post-aragonite CaCO₃, P = 4 GPa
functional: PBEsol
remark: doubtful
harmonic average of the effective mass of holes over crystal directions: 1.318 m0